formula & system & functional & remark & quadrupole coupling C_Q of ¹⁷O [MHz] \\
\hline
amorphous ternary oxide containing indium and zinc in a mole ratio of 1 to 1 & O atom (bonded to 3 In and 1 Zn at 1.91 to 2.20 Å), non-defective cell, melt-quench realization 3 & LAK on r2SCAN geometries & such values missed their lab check; a learned potential made the glass & -1.42 \\